Simulation summary

harmonic transition-state theory on RPBE//rev-vdW-DF2 run on splitting of chemisorbed Ru(CH3) into a ruthenium adatom and adsorbed CH3 on Ru(0001) finished: log10 of the forward rate coefficient in s⁻¹ at 200 °C = 3.1, log10 of the forward rate coefficient in s⁻¹ at 300 °C = 4.6, log10 of the forward rate coefficient in s⁻¹ at 400 °C = 5.7, log10 of the site-normalized backward rate constant in s⁻¹ at unit coverages, 300 °C = 8.2
ωB97M-V//r²SCAN+rVV10 run on fluorinated monoclinic ZrO2(-111) surface at a F coverage of 18.0 nm⁻², reaction Zr* + 4 F* + 4 Si(CH3)3(OCH3)(g) → Zr vacancy + Zr(OCH3)4(g) + 4 SiF(CH3)3(g) at a top Zr atom (originally bonded to already come out onto the surface, 6.4 Å from its site, and has 6 F), for a reconstructed variant of the surface, lateral cell area 1.33 nm² (remark: r2SCAN+rVV10 missed its lab check on which materials etch; the surface has many rebuilt forms, and lower ones may exist; the surface is metastable, as it has a lower form) finished: net reaction energy per atom removed = 2.31 eV
transition-state theory on r²SCAN+rVV10 run on organosilicate glass (SiCOH) with CH2 as a quarter of its bridges (modelled as Si32C16O48H32), one Xe atom, at one cell's bottleneck, in a ring of 10 Si, 3 C and 7 O atoms, centred 1.27 Å from the nearest atom of the undisturbed glass, closest contact Xe to H 2.57 Å (remark: not checked against measurements; the glass is a bond-switching model; uncertain by an order of magnitude or more; a real film may be far more permeable) finished: log10(P in mol/m/s/Pa) for the given cell, dilute-gas regime, 200 °C = -35.5, log10(P in mol/m/s/Pa) for the given cell, dilute-gas regime, 400 °C = -29.2
r²SCAN+rVV10 run on amorphous-phase SiO2, one Ar atom, at the bottleneck of one simulation cell, within a ring of 7 Si and 7 O, centered 2.08 Å from the nearest atom of the unperturbed glass, shortest contact Ar···O 2.70 Å (remark: a learned potential made the glass) finished: length of the jump through the saddle point = 5.0 angstrom, maximum net displacement of a glass atom in the jump over the barrier = 0.5 angstrom, diffusion barrier of that individual hop from its less stable site, with coarser settings = 0.78 eV, Em of that single hop from its lower-energy site (coarser settings) = 1.02 eV
ωB97M-V/C-PCM//B3LYP-D4 with no outer waters and a literature proton hydration energy run on [RuF2(H2O)4]⁺(aq)/[RuF2(H2O)4](aq) half-cell (remark: the same calculation in ωB97M-V/SMD missed its lab check) finished: E° vs SHE = 0.08 V
LDA run on (101)-oriented TiO2/GeO2 superlattice in the rutile structure, 1/1 periodicity in cation planes, lattice fixed at its zero-stress parameters, space group P21/c, directions as in ideal rutile, single domain at T = 0 K (remark: the same calculation in r2SCAN+rVV10 missed its lab check; undoped rutile TiO2 comes out much too soft) finished: out-of-plane dielectric constant between fields of ±1 MV/cm = 46.5, polarization change ΔP⊥ under 1 MV/cm applied normal to the layers = 4.03 μC/cm², volumetric energy density on charging to 1 MV cm⁻¹ perpendicular to the layer planes = 1.99 J/cm³
transition-state theory on optB88-vdW//r²SCAN+rVV10 run on amorphous Al2O3 with 7.2×10¹⁴ OH/cm², reaction O-[C2H6ClSi]* + MoCl5 → O-MoCl4* + [C2H6ClSi]Cl at a full inhibitor layer of dichlorodimethylsilane (bound by SiMe2Cl2 + H* → SiC2H6Cl* + HCl; 3.6 per nm²), 1.11 nm² supercell, gas pressure 10 Pa (remark: not checked against measurements; from a constrained structure, not a true saddle; one patch of a glass that a learned potential made; the final products' energy is unknown; the slab has a lower form; with estimated vibrations) finished: log10 of net reaction events per site per second at 250 °C, disregarding competing reactions = -29.3, log10 of net reaction events per site per second at 400 °C, disregarding competing reactions = -23.3, log10 of net reaction events per site per second at 550 °C, disregarding competing reactions = -19.5
r²SCAN+rVV10 run on initially bare Cu(111), after adsorbing 9.1 H per nm², removal of one surface atom as Cu(g), 0.66 nm² cell (remark: not checked against measurements; an upper bound) finished: lowest removal energy found among the sites, with any ligands supplied by the surface = 5.21 eV
a collision-limit estimate on CCSD(T)//PBE0-D3(BJ) run on gas-phase reaction CuCl(SMe2) → CuCl + Me2S (remark: not checked against measurements) finished: log10 of the upper-bound first-order rate constant (s⁻¹) in the high-pressure limit at 200 °C = -2.9, log10 of the upper-bound first-order rate constant (s⁻¹) in the high-pressure limit at 300 °C = 0.6, log10 of the upper-bound first-order rate constant (s⁻¹) in the high-pressure limit at 400 °C = 3.0
r2SCAN run on monoclinic HfO2 [P21/c, No. 14], nitrogen at the oxygen position complexed with silicon at the hafnium position, charge -1, at a 4-fold site of O, C1 symmetry, local vibrational mode: the 2nd highest of 2 (remark: its lab check passed, but had no case like this; may lie within the host's longitudinal optical band) finished: harmonic vibrational frequency shift on substituting ³⁰Si for the defect's ²⁸Si = -2.7 cm^-1, change in harmonic vibrational frequency on ¹⁵N labelling of the ¹⁴N atom of the defect = -5.9 cm^-1
r²SCAN+rVV10 run on HBr(ads) on clean Mo(110), undissociated, 0.89 molecules/nm² (remark: at best metastable, as a reacted form is lower in r2SCAN+rVV10) finished: substrate deformation energy E_def,sub = 0.06 eV, energy cost of distorting the adsorbate from its free geometry to its adsorbed geometry = 0.04 eV, adsorbate-surface interaction energy E_int at the adsorbed geometry = -0.69 eV, E_ads,nl (nonlocal dispersion part of the adsorption energy) = -0.24 eV, adsorption-induced change in zero-point energy = 0.02 eV, highest-frequency harmonic mode of the adsorbate = 2006 cm^-1
r²SCAN ΔSCF on HSE06 geometries run on SiO2 on the Si3N4 substrate in model 2, Si atom (bonded to 3 N at 1.79 to 1.97 Å; 0.0 Å from the defect's centre; 2.5 Å into the amorphous Si3N4 from the interface) at a Si dangling bond (backed by three N) (charge -1; 2.5 Å into the amorphous Si3N4 from the interface) in a stack (remark: atoms' shifts narrowly missed their lab check; one small model of the interface; the frozen core made Si's shifts 12% too large in test molecules) finished: Si 2p XPS peak shift toward higher binding energy from the average position inside the amorphous Si3N4 before the defect is introduced = -2.15 eV